1. amorphous Ga-Zn oxide (Ga:Zn = 5:1), O atom (bonded to 3 Ga and 1 Zn; 3.96 Å from the defect) at interstitial H (charge -1; as a hydroxyl; nearest metals Zn at 2.3 Å, Ga at 2.3 Å, Ga at 2.4 Å, Ga at 2.7 Å and Ga at 3.0 Å): DFT (r2SCAN) (remark: not checked against measurements; a learned potential made the glass; metals trap two of the electrons; includes a lasting rearrangement of the glass; without the cell's charged background, about 0.2 eV higher per unit of positive charge; with the core hole its sign may differ) initial-state O 1s core-level binding energy shift relative to the O average in the defect-free film 0.53 eV, defect-induced initial-state shift in the O 1s binding energy of the same atom 0.69 eV
2. Al vacancy near the heterointerface of Al₀.₅Ga₀.₅N grown pseudomorphically on GaN(0001), 6.0 Å into the Al0.5Ga0.5N from interface 2, the N face, (000-1), of GaN against Al0.5Ga0.5N, at a site bonded to 4 N, Fermi level at the VBM of GaN, against fcc Al: DFT (r2SCAN) (remark: one site in one model; the defect moves or rebonds away from this site; not converged with the cell's size; not checked against measurements) formation energy, charge state +4 10.22 eV, formation energy, charge state +3 9.57 eV
3. diamond (carbon), substitutional In (InC), charge +1, spin 1, about C3v symmetry, nucleus: C with 3 C at 1.48 to 1.50 Å and 1 In at 1.93 Å, with the most spin, mean of 3 alike: DD-PBE0 on HSE06 geometries A_iso(¹³C) 18.6 MHz, dipolar ¹³C hyperfine coupling constant T (A∥ = a_iso + 2T) 20.1 MHz, atomic spin population (Voronoi partitioning) 0.330 electrons
4. 4H-silicon carbide (#186), Cl–Mg defect pair (ClC–MgSi), 4H polytype, charge 0, spin 1/2, on the hexagonal site of C and the quasi-cubic site of Si, about C1 symmetry, nucleus: Cl with 3 Si at 2.21 to 2.47 Å and 1 Mg at 2.32 Å, part of the defect, 2.47 Å from the atom with the most spin: hybrid DFT (HSE06) (remark: the sign means little, as η is near 1) ³⁵Cl quadrupole coupling constant 18.5 MHz, η 0.94
5. bare InP(110), C atom (in CH3; bonded to 3 H, and to In of the surface) of the adsorbed product of the step InMe3 → InMe2* + Me*, coverage 0.68 per nm²: r2SCAN+rVV10 (remark: the product may have lower forms) interatomic distance between bonded C and H atoms 1.09 Å, adsorbate–substrate bond distance d(C–In) 2.17 Å, z − z(top heavy atom of the adsorbate-free surface) 1.7 Å
6. reaction Mo(CH2CHCH2)Cp(CO)2* → Mo(CH2CHCH2)Cp(CO)* + CO* on Mo(110) precovered with 11.4 H per nm², A = 1.75 nm²: harmonic transition-state theory on rev-vdW-DF2 (remark: this method missed its lab check on clean surfaces' barriers; an adsorbed state may be short-lived; the barrier may be far too high, as the top wasn't joined to the reactant; no saddle, as the path falls straight to the products; may be too fast, as any rise to the separated fragments isn't counted) log₁₀ of the forward rate constant k_f (s⁻¹) at 200 °C 7.4, log₁₀ of the forward rate constant k_f (s⁻¹) at 300 °C 8.5, log₁₀ of the forward rate constant k_f (s⁻¹) at 400 °C 9.3
7. AbC/AbC-stacked ZrSSe over SnSe₂ (S, Zr and Se planes from the bottom up), stacking notation starts at the bottom, capitals mark anions, common in-plane lattice imposed on the layers: optB86b-vdW (remark: not checked against measurements; sensitive to the choice of valence shells) interlayer distance between facing atomic planes 3.001 Å
8. α-alumina, C–La defect pair (CAl–LaAl), net charge +1 e: DFT (r2SCAN) Bader charge on a single O atom at 4.2 Å from the defect centre -1.67 e, Bader charge on a single Al atom at 4.3 Å from the defect centre 2.50 e, Bader charge on a single Al atom at 4.4 Å from the defect centre 2.51 e
9. Ir(CH₂CHCH₂)(CO)₃* → Ir(CH₂CHCH)(CO)₃* + H* on Ir(111) precovered with 7.4 O/nm², A = 1.61 nm²: optB88-vdW//rev-vdW-DF2 (remark: the same calculation in rev-vdW-DF2 missed its lab check on clean surfaces' barriers; a ligand is bound by another atom than usual; an adsorbed state may be short-lived; the barrier may be far too high, as the path may not begin at the reactant's lowest pose) forward barrier E_a,fwd, referenced to the adsorbed reactant 1.44 eV
10. α-cristobalite SiO₂(101) surface with 4.9 single silanol groups per nm², band of the Si-O stretch of OH bonded to Si (the lower in wavenumber of 2 such; one mode per cell) at the reacting site after the step Zn-O-H* + HfCl4 → Zn-O-HfCl3* + HCl (earlier: ZnMe2 binds at O-H and loses Me as CH4, then H2O replaces the grafted group's Me with OH, releasing CH4), simulation cell of 1.6 nm²: rev-vdW-DF2 (remark: such values missed their lab check in r2SCAN+rVV10; the product may have lower forms) ω_harm 848 cm-1
11. monoclinic zirconia (#14), La–vacancy defect pair (LaZr–VO), charge -2, spin 1/2, on the O site with 3 Zr at a mean 2.09 Å, about C1 symmetry, nucleus: Zr with 6 O at 2.05 to 2.35 Å, 3.31 Å from the atom with the most spin: DD-PBE0 on HSE06 geometries (remark: not checked against measurements; the sign means little, as η is near 1) ⁹¹Zr quadrupole coupling constant C_Q 30.8 MHz
12. amorphous Ga₂O₃ (a-Ga₂O₃), Ga atom (with a share of the trapped electrons; neighbours O at 1.91, 2.03, 2.05 and 2.19 Å; nearest metal Ga at 2.51 Å; 1.6 Å from the defect) at an O vacancy (charge 0; the missing O was bonded to 3 Ga; nearest metals Ga at 1.6 Å, Ga at 1.6 Å, Ga at 2.7 Å, Ga at 3.1 Å and Ga at 3.6 Å): HSE06 on r2SCAN geometries (remark: such values missed their lab check; a learned potential made the glass) ⁷¹Ga quadrupolar coupling constant C_Q -30.3 MHz, quadrupole asymmetry parameter η 0.34
13. ZnInGaO₄ (indium gallium zinc oxide) (#160), S at the O position (SO), ordered model, O site with 1 Ga and 3 Zn nearest neighbors, neutral defect density 1e20 cm⁻³: r2SCAN + T-matrix and Boltzmann transport (remark: this method missed its lab check; the real, disordered material conducts heat much less well) mean phonon-defect scattering rate τ⁻¹ at 1.5 THz from the mass perturbation V_M alone 0.029 ns⁻¹
14. atomic S on the Si/Ti-terminated C54-TiSi2(131) surface, axes a < b < c, 1.4 S atoms/nm², most stable site: rev-vdW-DF2 frequency ν of the softest of the three localized S modes with the host held fixed 176 cm-1, intermediate frequency among the three frozen-host vibrational modes of the sulfur atom 196 cm-1, ν_max(S) (highest of 3 modes, fixed host) 342 cm-1
15. amorphous In-Ga oxide (In:Ga = 1:2), In atom (bonded to 6 O at 2.10 to 2.38 Å), defect-free, quenched sample 8: DFT (r2SCAN) (remark: such values missed their lab check, which had only other elements; a learned potential made the glass) C_Q(¹¹⁵In) 282 MHz, quadrupole asymmetry parameter η 0.64
16. interstitial H in the near-interface region of the HfO₂/GaN(0001) system, amorphous HfO₂ side of interface 1, 1.0 Å in, GaN Ga face (0001), bonds to 1 O when q = +1, to 2 Hf when q = -1: TASK (remark: one site in one model; shallow levels aren't counted) equilibrium charge state with E_F = E_VBM of GaN 1 e, q (E_F at GaN CBM) -1 e
17. non-crystalline HfO₂, reaction Hf-O + H2S → Hf-SH + H-O of one molecule with one Hf-O bond, at the bond with the lowest TS energy found: PBE0-D3(BJ) on r2SCAN+rVV10 geometries (remark: barely checked against measurements; a learned potential made the glass; probably about 0.2 eV too low, to judge by coupled cluster on molecules; the search is unsure in glasses with a metal; the molecule may have easier ways to react; the attacked bond doesn't fully break; a higher saddle may lie on the way) E_act with respect to the molecule's most favorable state next to the bond 0.87 eV
18. PtAl (#198), added Al atom, on a Pt site, having kicked out the Pt atom: r2SCAN + dilute-defect thermodynamics (remark: not checked against measurements; a host atom left its site as it relaxed; may not be converged with the cell's size) effective defect formation energy in the stoichiometric compound at low temperature 4.80 eV
19. an O vacancy in amorphous Sn-Zn oxide (Sn:Zn = 1:2), mean over sites, Fermi level at the conduction band minimum, against ½O2: DFT (r2SCAN) (remark: a learned potential made the glass; not checked against measurements; some of its traps are shallow in r2SCAN, and may ionise in a larger cell) formation energy of the defect in the 0 charge state 3.34 eV
20. amorphous ternary oxide containing gallium and zinc in a mole ratio of 1 to 1, O atom (neighbours Ga at 1.84 Å (which has 4 O), Zn at 2.01 Å (4 O), Zn at 2.04 Å (4 O), Ga at 2.22 Å (5 O)), defect-free quenched configuration #7, spectral broadening 1 eV, measured ZnO peak used as the energy calibration standard: r2SCAN with a full core hole (remark: such values missed their lab check; a learned potential made the glass) O K-edge XANES onset energy at σ = 0.25 Mb 532.31 eV, centroid energy of the O K-edge absorption spectrum between 528 and 548 eV 538.57 eV, location of the 1st of 3 maxima in the O K-edge absorption cross-section 534.7 eV, O K-edge NEXAFS peak energy (2nd peak out of 3) 536.9 eV, O K-edge XANES peak position (peak 3 of 3) 543.6 eV
21. second intermediate in the aqueous cleavage of the Si-Si bond of Si(NH2)3-SiH3 (a cluster model of silicon-rich nitride) by F⁻, 3 further explicit waters, etchant at 1 mol/L, associative path; at this point: with the bond broken and a new group on the center: B3LYP-D4/C-PCM Si–Si(leaving group) distance 4.282 Å, silicon–fluorine distance in the new bond 1.635 Å, angle between the newly formed bond and the leaving-group bond 90 degrees
22. interstitial Al in amorphous GeS₂, q = 0, mean over supercells: HSE06 on r2SCAN geometries (remark: not checked against measurements; a learned potential made the glass; charge or spin leaves the guest in some cells; the guest binds to a flaw of the glass in some cells; a lower path may be missing) E_m (10 Å, from lowest-energy site) 3.11 eV
23. O vacancy near the interface of HfO2/SiO2 on Si(001) (model 2), 1.0 Å into the amorphous SiO2 from interface 3, the second interface of SiO2 with HfO2, at a site bonded to 2 Si, Fermi level at the VBM of Si, against O2 molecules: DFT (r2SCAN) (remark: one site in one model; not converged with the cell's size; not checked against measurements) formation energy, charge state +2 6.75 eV
24. InSb (indium antimonide), Pd at the In position (PdIn): r2SCAN+rVV10 (remark: the spin is unsure) number of unpaired electrons per defect of charge 0 1, m_loc(Pd), q = 0, PAW-sphere projection 0.23 μB